Formula  Space group  Case  Functional  Ionization energy [eV]
Li4MgZn3N4 (110) surface  P-43m  -  r²SCAN  3.98
Ga2TiO5 (10-2) surface  P21/c  -  r²SCAN  7.49
Ca2ZrSnN4 (121) surface  P2/c  -  r2SCAN+D3  3.80
Sc2TiO5  P21/c  (10-2) surface  r²SCAN  6.54